When an O atom (bonded to 2 In and 1 Zn at 1.94 to 2.14 Å) in amorphous 10:1:1 indium-gallium-zinc oxide (defect-free quenched configuration #4) is calculated with HSE06 on r2SCAN geometries (remark: such values missed their lab check; a learned potential made the glass), the C_Q(¹⁷O) is 4.37 MHz.